DFT results

[r2SCAN] In₂AgSc₃ in P4/mmm, tetragonal, neutral nitrogen interstitial (Nᵢ), vs. pure elements, 24 atoms/cell: formation enthalpy = -1.99 eV
[PBEsol] ordered Mg₀.₂₅Cd₀.₃₇₅Zn₀.₃₇₅S in Pm, monoclinic, neutral fluorine interstitial (Fᵢ), vs. pure elements, 32 atoms/cell: formation enthalpy = -2.26 eV
[HSE06] ZnCu₃ in C2/m, monoclinic, neutral antisite copper on the zinc sublattice (Cu_Zn), Zn-rich case, periodic cell with 32 atoms (remark: doubtful: it includes the strain energy of another functional's geometry): formation enthalpy = 0.39 eV
[PBEsol] Ge₃SiC in C2/m, monoclinic, neutral germanium vacancy defect (Vac_Ge) (next to 1 C), vs. pure elements, 30 atoms/cell: formation enthalpy = 1.35 eV
[BEEF-vdW] FeRuCrGe in R3m, rhombohedral, neutral germanium vacancy defect (Vac_Ge), vs. pure elements, 32 atoms/cell (remark: doubtful: it includes the strain energy of another functional's geometry): formation enthalpy = 0.15 eV
[AM05] AgAuSn in F-43m, neutral Au-on-Sn antisite, 24-atom cell, from the pure elements (remark: doubtful: it includes the strain energy of another functional's geometry): formation enthalpy = 1.25 eV
[r2SCAN] ZnRh₃La₂Ge₄ in P-4m2, tetragonal, neutral germanium vacancy defect (Vac_Ge) (site 3 of 3), vs. pure elements, 30 atoms/cell: formation enthalpy = 1.74 eV
[PBEsol] Al₅Ru₆Ta in Cmmm, orthorhombic, neutral ruthenium vacancy defect (Vac_Ru) (next to 7 Al, 6 Ru and 1 Ta), vs. pure elements, 36 atoms/cell: formation enthalpy = 2.00 eV
[rev-vdW-DF2] ordered In₀.₅Ga₀.₅Se₀.₇₅Te₀.₂₅ in Cm, monoclinic, neutral antisite selenium on the tellurium sublattice (Se_Te), vs. pure elements, 48 atoms/cell (remark: doubtful: it includes the strain energy of another functional's geometry): formation enthalpy = -0.51 eV
[r2SCAN+SOC] In₃Pd₄Mg₂ in P-3m1, trigonal, neutral antisite magnesium on the palladium sublattice (Mg_Pd) (8-fold site), vs. pure elements, 36 atoms/cell (remark: doubtful: it includes the strain energy of another functional's geometry): formation enthalpy = 0.99 eV
[HSE06] CdPb₅Se₃Te₃ in P1, triclinic, neutral antisite cadmium on the tellurium sublattice (Cd_Te) (next to 6 Pb), vs. pure elements, 24 atoms/cell (remark: doubtful: it includes the strain energy of another functional's geometry): formation enthalpy = 2.48 eV
[r2SCAN] Al₂BAs₃ in I-4m2, tetragonal, neutral antisite arsenic on the boron sublattice (As_B), vs. pure elements, 30 atoms/cell: formation enthalpy = 0.08 eV
[PBEsol] In6NPAs4 in C2, neutral As vacancy (site 2 of 4), 36-atom cell, from the pure elements: formation enthalpy = 2.16 eV
[mBEEF] ordered Ga₀.₅Al₀.₅P in C2, monoclinic, neutral aluminum vacancy defect (Vac_Al) (site 1 of 4), vs. pure elements, 32 atoms/cell (remark: doubtful: it includes the strain energy of another functional's geometry): formation enthalpy = 5.66 eV
[PBEsol] Ti₅Ge₂Sb in I4/mcm, tetragonal, neutral antisite germanium on the titanium sublattice (Ge_Ti) (11-fold site), vs. pure elements, 32 atoms/cell (remark: doubtful: it relaxed to a cell whose proportions differ from the given one's by over 8%): formation enthalpy = 1.64 eV
[LDA] Al₄In₂AsSb₅ in P1, triclinic, neutral antisite antimony on the indium sublattice (Sb_In) (next to 1 As and 3 Sb), vs. pure elements, 24 atoms/cell (remark: doubtful: it includes the strain energy of another functional's geometry): formation enthalpy = 1.26 eV
[r2SCAN+rVV10] NbTaSi₃C₅ in P3m1, trigonal, neutral tantalum self-interstitial (Taᵢ), vs. pure elements, 40 atoms/cell: formation enthalpy = 4.42 eV
[optB86b-vdW] Ir₄Ca₃Ge₄ in I-43m, cubic, neutral boron interstitial (Bᵢ), vs. pure elements, 33 atoms/cell (remark: doubtful: it includes the strain energy of another functional's geometry): formation enthalpy = 0.77 eV
[PET-OMat-S (machine-learned potential)] SnPd₂Ca in Pmmn, orthorhombic, neutral antisite palladium on the tin sublattice (Pd_Sn), vs. pure elements, 32 atoms/cell: formation enthalpy = 1.13 eV
[LDA] Co₂USi₂ in Fmmm, orthorhombic, neutral uranium vacancy defect (Vac_U), vs. pure elements, 30 atoms/cell: formation enthalpy = 3.06 eV
[PET-MAD-S 1.6 (machine-learned potential)] Ir₅Ge₇ in I4mm, tetragonal, neutral antisite iridium on the germanium sublattice (Ir_Ge) (site 3 of 3), Ge-rich case, periodic cell with 36 atoms: formation enthalpy = 2.09 eV
[r2SCAN] CuPdPt₂Sc₄ in R-3m, rhombohedral, neutral antisite palladium on the platinum sublattice (Pd_Pt), vs. pure elements, 32 atoms/cell: formation enthalpy = 0.93 eV
[r2SCAN+SOC] PtTa₈ in I4/mmm, tetragonal, neutral tantalum vacancy defect (Vac_Ta) (14-fold site), Ta-rich case, periodic cell with 27 atoms (remark: doubtful: it includes the strain energy of another functional's geometry): formation enthalpy = 3.17 eV
[HSE06] TiYLaO₅ in P1, triclinic, neutral titanium vacancy defect (Vac_Ti), vs. pure elements, 32 atoms/cell: formation enthalpy = 16.12 eV
[MACE-MPA-0+D3(BJ) (machine-learned potential)] BiSb2GaTe6 in P1, neutral Te-on-Sb antisite (site 2 of 2), 30-atom cell, from the pure elements: formation enthalpy = 0.64 eV
[PBEsol] ZrTiAu6 in C2/m, neutral Ti-on-Au antisite (next to 8 Au, 2 Ti and 2 Zr), 32-atom cell, from the pure elements: formation enthalpy = 0.12 eV
[r2SCAN] Sn₃InMg₁₂ in P4/mmm, tetragonal, neutral magnesium vacancy defect (Vac_Mg) (site 5 of 5), vs. pure elements, 32 atoms/cell (remark: doubtful): formation enthalpy = 0.61 eV
[HSE06] InNaSeTe in Cc, monoclinic, neutral selenium vacancy defect (Vac_Se), vs. pure elements, 32 atoms/cell (remark: doubtful: it includes the strain energy of another functional's geometry): formation enthalpy = 2.09 eV
[HSE06] Pt2CuZn in R-3m, neutral Zn vacancy, 36-atom cell, from the pure elements (remark: doubtful: it includes the strain energy of another functional's geometry): formation enthalpy = 1.05 eV
[PBEsol] α-NiK₃O₂, neutral hydrogen interstitial (Hᵢ), vs. pure elements, 24 atoms/cell: formation enthalpy = 0.34 eV
[PBEsol] Ca₃Sr₃As₄P₂ in P-62m, hexagonal, neutral antisite calcium on the strontium sublattice (Ca_Sr), vs. pure elements, 36 atoms/cell: formation enthalpy = -0.03 eV
[HSE06] RuLi₄H₆ in R-3c, rhombohedral, neutral lithium vacancy defect (Vac_Li) (8-fold site), vs. pure elements, 44 atoms/cell (remark: doubtful: the cell's symmetry or starting geometry may have kept it from a lower structure): formation enthalpy = 3.27 eV